Computed values

## Li2Ga2Se3Te (C2), +1% biaxial strain in the (010) plane
r2SCAN results
lattice constant a: 12.61 Å
b: 5.877 Å
c-axis lattice parameter: 6.123 Å
ρ: 4.277 g/cm3
average nearest-neighbor distance: 2.482 Å
d_min(Li–first shell): 2.552 Å